Simulation summary

HSE06 ΔSCF on r2SCAN geometries run on amorphous InGaZnO4 cooled from the melt at 270 K/ps, metal with a share of the trapped electrons at an O vacancy holding one H (charge -1; with two electrons trapped on metals) (remark: not checked against measurements; a learned potential made the glass; most sites may ionize in a larger cell; some sites include a lasting rearrangement of the glass; most sites are probably less stable than at charge +1) finished: scatter (1σ) of the core-level Ga 2p binding-energy shift (over 4 sites where that is Ga) = 0.17 eV